When the Cr-Au pair (Crᵢ–Au_{Si}) in diamond cubic silicon (charge +1, spin 1, about C3v symmetry, nucleus: Cr with 9 Si at 2.49 to 2.77 Å and 1 Au at 2.59 Å, part of the defect and with the most spin) is calculated with PBEsol on HSE06 geometries (remark: not checked against measurements; may be spin-contaminated), the quadrupole coupling eQVzz/h of ⁵³Cr is 3.44 MHz.